Calculated properties

wurtzite GaN(0001) film sandwiched between N-terminated TaN(111) electrodes under short-circuit conditions, 8 cation planes thick, rock-salt TaN strained to fit the film, abrupt single-domain model, at the interface that the polarization points away from by r2SCAN+rVV10 (remark: not checked against measurements; an electrode reconstructed) → interfacial separation (outermost film cations to first electrode plane) 2.61 Å, first-layer buckling of the electrode 0.00 Å, Bader charge per unit area of the electrode half nearer the interface 2.85 e/nm², average Bader charge per N atom in the film's outermost N layer -1.58 e, signed distance from the film's outermost cation plane to its outermost nitrogen atom (outward positive) 0.66 Å
short-circuited Mo(110)/Pca2_1-Hf₀.₅Zr₀.₅O₂(001)/Mo(110) heterostructure, 8 cation planes thick, ordered alloy, bcc Mo strained to fit the film, abrupt single-domain model, polarization counted from cubic fluorite, with 1/2 O added and 1/2 H added for each outermost cation at its top interface, polarized toward the top interface, at the interface that the polarization points toward by r2SCAN+rVV10 (remark: not checked against measurements) → interfacial separation (outermost film cations to first electrode plane) 2.70 Å, first-layer buckling of the electrode 0.44 Å, Bader charge per unit area of the electrode half nearer the interface 5.06 e/nm², average Bader charge per H atom in the film's outermost H layer -0.51 e, average Bader charge per O atom in the film's outermost O layer -1.25 e, signed distance from the film's outermost cation plane to its outermost hydrogen atom (outward positive) 1.52 Å
shorted capacitor of (0001)-oriented wurtzite-type AlN with (001)-oriented, SrO-terminated SrMoO₃ electrodes, 8 cation planes thick, cubic perovskite SrMoO3 strained to fit the film, single domain, at the interface that the polarization points toward by r2SCAN+rVV10 (remark: not checked against measurements; an electrode reconstructed; an interface reacted) → interfacial separation (outermost film cations to first electrode plane) 2.36 Å, first-layer buckling of the electrode 0.92 Å, Bader charge per unit area of the electrode half nearer the interface -3.16 e/nm², average Bader charge per N atom in the film's outermost N layer -2.41 e, signed distance from the film's outermost cation plane to its outermost nitrogen atom (outward positive) -0.26 Å
short-circuited WSi₂/o-Hf₀.₅Zr₀.₅O₂/WSi₂ heterostructure (polar Pca2_1 phase, Si-terminated electrodes, all layers (001)-oriented), 8 cation planes thick, ordered alloy, tetragonal WSi2 strained to fit the film, abrupt single-domain model, polarization counted from cubic fluorite, at the interface that the polarization points toward by r2SCAN+rVV10 (remark: not checked against measurements; the film reconstructed here) → interfacial separation (outermost film cations to first electrode plane) 2.31 Å, first-layer buckling of the electrode 0.05 Å, Bader charge per unit area of the electrode half nearer the interface -0.24 e/nm², average Bader charge per O atom in the film's outermost O layer -1.41 e, signed distance from the film's outermost cation plane to its outermost oxygen atom (outward positive) 0.64 Å
wurtzite-phase Al₀.₆₇Sc₀.₃₃N(0001) layer between two rhodium (111) contacts held at the same potential, 8 cation planes thick, ordered alloy with zigzag chains of the rarer cation, fcc Rh strained to fit the film, abrupt single-domain model, at the interface that the polarization points toward by r2SCAN+rVV10 (remark: not checked against measurements) → interfacial separation (outermost film cations to first electrode plane) 2.40 Å, first-layer buckling of the electrode 0.28 Å, Bader charge per unit area of the electrode half nearer the interface -4.73 e/nm², average Bader charge per N atom in the film's outermost N layer -2.18 e, signed distance from the film's outermost cation plane to its outermost nitrogen atom (outward positive) -0.37 Å
a shorted capacitor of tetragonal (P4mm) BaTiO3 (001) between SrO-ended SrRuO3(001) electrodes, 17 cation planes thick, ending in TiO2, cubic perovskite SrRuO3 strained to fit the film, abrupt single-domain model, with Zr in place of all the outermost cations at its top interface, polarized toward the top interface, at the interface that the polarization points away from by r2SCAN+rVV10 (remark: not checked against measurements) → interfacial separation (outermost film cations to first electrode plane) 1.96 Å, first-layer buckling of the electrode 0.09 Å, Bader charge per unit area of the electrode half nearer the interface 1.68 e/nm², average Bader charge per O atom in the film's outermost O layer -1.31 e, signed distance from the film's outermost cation plane to its outermost oxygen atom (outward positive) 0.12 Å
wurtzite-phase AlN(0001) layer between two aluminum (110) contacts held at the same potential, 8 cation planes thick, fcc Al strained to fit the film, abrupt single-domain model, at the interface that the polarization points away from by r2SCAN+rVV10 (remark: not checked against measurements) → interfacial separation (outermost film cations to first electrode plane) 2.40 Å, first-layer buckling of the electrode 0.35 Å, Bader charge per unit area of the electrode half nearer the interface 6.64 e/nm², average Bader charge per N atom in the film's outermost N layer -2.39 e, signed distance from the film's outermost cation plane to its outermost nitrogen atom (outward positive) 0.61 Å
polar o-phase (Pca21) HfO₂(001) capacitor with LaO-terminated LaNiO₃(001) top and bottom electrodes shorted together, 8 cation planes thick, cubic perovskite LaNiO3 strained to fit the film, abrupt single-domain model, polarization counted from cubic fluorite, at the interface that the polarization points toward by r2SCAN+rVV10 (remark: not checked against measurements; the electrode is strained by up to 6.6%; an electrode reconstructed) → interfacial separation (outermost film cations to first electrode plane) 1.92 Å, first-layer buckling of the electrode 1.39 Å, Bader charge per unit area of the electrode half nearer the interface -1.63 e/nm², average Bader charge per O atom in the film's outermost O layer -1.34 e, signed distance from the film's outermost cation plane to its outermost oxygen atom (outward positive) 0.85 Å
a shorted capacitor of polar (Pca21) HfO2 (001) between Hf(0001) electrodes, 8 cation planes thick, hcp Hf strained to fit the film, abrupt single-domain model, polarization counted from cubic fluorite, at the interface that the polarization points toward by r2SCAN+rVV10 (remark: not checked against measurements; the electrode is strained by up to 5.6%) → interfacial separation (outermost film cations to first electrode plane) 2.65 Å, first-layer buckling of the electrode 0.67 Å, Bader charge per unit area of the electrode half nearer the interface 2.48 e/nm², average Bader charge per O atom in the film's outermost O layer -1.37 e, signed distance from the film's outermost cation plane to its outermost oxygen atom (outward positive) 1.25 Å
MoN/o-ZrO₂/MoN stack in short circuit ((111)-oriented Pca2_1 film, N-terminated (0001) electrodes), 6 cation planes thick, NiAs-type MoN strained to fit the film, abrupt single-domain model, polarization counted from cubic fluorite, at the interface that the polarization points away from by r2SCAN+rVV10 (remark: not checked against measurements; an electrode reconstructed; the film became distorted at an interface) → interfacial separation (outermost film cations to first electrode plane) 2.48 Å, first-layer buckling of the electrode 0.15 Å, Bader charge per unit area of the electrode half nearer the interface -1.85 e/nm², average Bader charge per O atom in the film's outermost O layer -1.05 e, signed distance from the film's outermost cation plane to its outermost oxygen atom (outward positive) 1.18 Å
wurtzite GaN(0001) film sandwiched between Hf-terminated HfN(111) electrodes under short-circuit conditions, 8 cation planes thick, rock-salt HfN strained to fit the film, single domain, at the interface that the polarization points toward by r2SCAN+rVV10 (remark: not checked against measurements; an interface reacted; the film reconstructed here) → interfacial separation (outermost film cations to first electrode plane) 2.94 Å, first-layer buckling of the electrode 0.00 Å, Bader charge per unit area of the electrode half nearer the interface 14.55 e/nm², average Bader charge per N atom in the film's outermost N layer -1.69 e, signed distance from the film's outermost cation plane to its outermost nitrogen atom (outward positive) 1.91 Å
shorted capacitor of (0001)-oriented wurtzite-type AlN with (001)-oriented, SrO-terminated SrIrO₃ electrodes, 8 cation planes thick, cubic perovskite SrIrO3 strained to fit the film, abrupt single-domain model, at the interface that the polarization points away from by r2SCAN+rVV10 (remark: not checked against measurements; an electrode reconstructed) → interfacial separation (outermost film cations to first electrode plane) 2.96 Å, first-layer buckling of the electrode 0.54 Å, Bader charge per unit area of the electrode half nearer the interface 3.68 e/nm², average Bader charge per N atom in the film's outermost N layer -2.20 e, signed distance from the film's outermost cation plane to its outermost nitrogen atom (outward positive) 0.58 Å
short-circuited metal-ferroelectric-metal capacitor of P4mm PbTiO₃(001) with RuO₂-terminated SrRuO₃(001) as the metal, 25 cation planes thick, ending in PbO, cubic perovskite SrRuO3 strained to fit the film, abrupt single-domain model, at the interface that the polarization points away from by r2SCAN+rVV10 (remark: not checked against measurements) → interfacial separation (outermost film cations to first electrode plane) 2.36 Å, first-layer buckling of the electrode 0.12 Å, Bader charge per unit area of the electrode half nearer the interface 0.30 e/nm², average Bader charge per O atom in the film's outermost O layer -1.07 e, signed distance from the film's outermost cation plane to its outermost oxygen atom (outward positive) 0.36 Å
FE Hf₀.₅Zr₀.₅O₂(001) (Pca2_1) between (001)-oriented copper plates with no voltage across them, 8 cation planes thick, ordered alloy, fcc Cu strained to fit the film, abrupt single-domain model, polarization counted from cubic fluorite, at the interface that the polarization points toward by r2SCAN+rVV10 (remark: not checked against measurements) → interfacial separation (outermost film cations to first electrode plane) 2.39 Å, first-layer buckling of the electrode 0.04 Å, Bader charge per unit area of the electrode half nearer the interface -1.28 e/nm², average Bader charge per O atom in the film's outermost O layer -1.27 e, signed distance from the film's outermost cation plane to its outermost oxygen atom (outward positive) 0.36 Å
a shorted capacitor of wurtzite Al0.67Sc0.33N (0001) between Al(111) electrodes, 6 cation planes thick, ordered alloy with zigzag chains of the rarer cation, fcc Al strained to fit the film, abrupt single-domain model, at the interface that the polarization points toward by r2SCAN+rVV10 (remark: not checked against measurements; an electrode reconstructed) → interfacial separation (outermost film cations to first electrode plane) 2.69 Å, first-layer buckling of the electrode 0.08 Å, Bader charge per unit area of the electrode half nearer the interface -2.94 e/nm², average Bader charge per N atom in the film's outermost N layer -2.24 e, signed distance from the film's outermost cation plane to its outermost nitrogen atom (outward positive) -0.53 Å
a shorted capacitor of wurtzite Al0.67Sc0.33N (0001) between Zr-ended ZrN(111) electrodes, 8 cation planes thick, ordered alloy with zigzag chains of the rarer cation, rock-salt ZrN strained to fit the film, abrupt single-domain model, at the interface that the polarization points away from by r2SCAN+rVV10 (remark: not checked against measurements) → interfacial separation (outermost film cations to first electrode plane) 2.67 Å, first-layer buckling of the electrode 0.06 Å, Bader charge per unit area of the electrode half nearer the interface 4.34 e/nm², average Bader charge per N atom in the film's outermost N layer -2.15 e, signed distance from the film's outermost cation plane to its outermost nitrogen atom (outward positive) 0.57 Å
short-circuited metal-ferroelectric-metal capacitor of P4mm PbZr₀.₅Ti₀.₅O₃(001) with SrO-terminated SrRuO₃(001) as the metal, 17 cation planes thick, ending in (Zr,Ti)O2, ordered alloy, cubic perovskite SrRuO3 strained to fit the film, abrupt single-domain model, at the interface that the polarization points away from by r2SCAN+rVV10 (remark: not checked against measurements) → interfacial separation (outermost film cations to first electrode plane) 2.12 Å, first-layer buckling of the electrode 0.28 Å, Bader charge per unit area of the electrode half nearer the interface 2.58 e/nm², average Bader charge per O atom in the film's outermost O layer -1.33 e, signed distance from the film's outermost cation plane to its outermost oxygen atom (outward positive) 0.32 Å
short-circuited metal-ferroelectric-metal capacitor of P4mm PbZr₀.₅Ti₀.₅O₃(001) with IrO₂-terminated SrIrO₃(001) as the metal, 17 cation planes thick, ending in PbO, ordered alloy, cubic perovskite SrIrO3 strained to fit the film, abrupt single-domain model, at the interface that the polarization points toward by r2SCAN+rVV10 (remark: not checked against measurements) → interfacial separation (outermost film cations to first electrode plane) 1.57 Å, first-layer buckling of the electrode 0.26 Å, Bader charge per unit area of the electrode half nearer the interface -2.85 e/nm², average Bader charge per O atom in the film's outermost O layer -1.17 e, signed distance from the film's outermost cation plane to its outermost oxygen atom (outward positive) -0.28 Å
short-circuited W(110)/Pca2_1-Hf₀.₅Zr₀.₅O₂(001)/W(110) heterostructure, 8 cation planes thick, ordered alloy, bcc W strained to fit the film, abrupt single-domain model, polarization counted from cubic fluorite, with 1/2 O removed and 1/2 F added for each outermost cation at its top interface, polarized away from the top interface, at the interface that the polarization points toward by r2SCAN+rVV10 (remark: not checked against measurements) → interfacial separation (outermost film cations to first electrode plane) 2.54 Å, first-layer buckling of the electrode 0.35 Å, Bader charge per unit area of the electrode half nearer the interface -0.13 e/nm², average Bader charge per O atom in the film's outermost O layer -1.26 e, signed distance from the film's outermost cation plane to its outermost oxygen atom (outward positive) 0.89 Å
short-circuited Ti(0001)/Pca2_1-HfO₂(001)/Ti(0001) heterostructure, 8 cation planes thick, hcp Ti strained to fit the film, abrupt single-domain model, polarization counted from cubic fluorite, at the interface that the polarization points toward by r2SCAN+rVV10 (remark: not checked against measurements; the film reconstructed here) → interfacial separation (outermost film cations to first electrode plane) 2.52 Å, first-layer buckling of the electrode 0.58 Å, Bader charge per unit area of the electrode half nearer the interface 6.51 e/nm², average Bader charge per O atom in the film's outermost O layer -1.40 e, signed distance from the film's outermost cation plane to its outermost oxygen atom (outward positive) 1.47 Å
shorted MIM structure with TiN(001) plates and a (001)-oriented P4mm PbTiO₃ insulator, 17 cation planes thick, ending in TiO2, rock-salt TiN strained to fit the film, abrupt single-domain model, at the interface that the polarization points toward by r2SCAN+rVV10 (remark: not checked against measurements; the electrode is strained by up to 8.1%) → interfacial separation (outermost film cations to first electrode plane) 2.07 Å, first-layer buckling of the electrode 0.29 Å, Bader charge per unit area of the electrode half nearer the interface 2.22 e/nm², average Bader charge per O atom in the film's outermost O layer -1.30 e, signed distance from the film's outermost cation plane to its outermost oxygen atom (outward positive) -0.07 Å
polar o-phase (Pca21) ZrO₂(001) capacitor with SrO-terminated SrVO₃(001) top and bottom electrodes shorted together, 8 cation planes thick, cubic perovskite SrVO3 strained to fit the film, abrupt single-domain model, polarization counted from cubic fluorite, at the interface that the polarization points away from by r2SCAN+rVV10 (remark: not checked against measurements; the electrode is strained by up to 6.3%) → interfacial separation (outermost film cations to first electrode plane) 3.18 Å, first-layer buckling of the electrode 0.29 Å, Bader charge per unit area of the electrode half nearer the interface 2.47 e/nm², average Bader charge per O atom in the film's outermost O layer -1.33 e, signed distance from the film's outermost cation plane to its outermost oxygen atom (outward positive) 1.23 Å
metal–ferroelectric–metal stack (P4mm BaTiO₃ (001) film, RuO₂ (110) electrodes with O termination, short-circuited), 11 cation planes thick, ending in BaO, rutile RuO2 strained to fit the film, single domain, at the interface that the polarization points toward by r2SCAN+rVV10 (remark: not checked against measurements; an interface reacted) → interfacial separation (outermost film cations to first electrode plane) 1.99 Å, first-layer buckling of the electrode 0.18 Å, Bader charge per unit area of the electrode half nearer the interface -1.76 e/nm², average Bader charge per O atom in the film's outermost O layer -1.18 e, signed distance from the film's outermost cation plane to its outermost oxygen atom (outward positive) 1.08 Å
(001)-oriented ferroelectric BaTiO₃ film (P4mm) sandwiched between short-circuited ruthenium-terminated RuAl(001) electrodes, 16 cation planes thick, ending in TiO2 below and BaO above, CsCl-type RuAl strained to fit the film, abrupt single-domain model, polarized away from the top interface, at the interface that the polarization points away from by r2SCAN+rVV10 (remark: not checked against measurements; the electrode is strained by up to 5.9%) → interfacial separation (outermost film cations to first electrode plane) 2.56 Å, first-layer buckling of the electrode 0.37 Å, Bader charge per unit area of the electrode half nearer the interface 0.49 e/nm², average Bader charge per O atom in the film's outermost O layer -1.23 e, signed distance from the film's outermost cation plane to its outermost oxygen atom (outward positive) 0.34 Å